First-principles data

Formula  Symmetry  Functional  D_calc [g cm⁻³]  Energy relative to competing phases [meV/atom]  E_coh [eV per atom]
NbRb3TeS3  F-43m  r2SCAN+rVV10  3.45  75  3.91
MoTa7PdLa7O32  P1  DFT (r2SCAN)  7.53  46  7.07